1. 4-layer MoS2 with AbA BcB CaC AcA stacking, bottom-up stacking notation, uppercase anions: rev-vdW-DF2 (remark: not checked against measurements; this method probably binds layers somewhat too strongly) interlayer binding energy Eb per interface 22.70 meV Å⁻²
2. 5-layer stack of BN in Ab Bc Cb Ac Cb stacking, bottom-up stacking notation, uppercase anions: rev-vdW-DF2 (remark: not checked against measurements; this method probably binds layers somewhat too strongly) interlayer binding energy Eb per interface 21.26 meV Å⁻²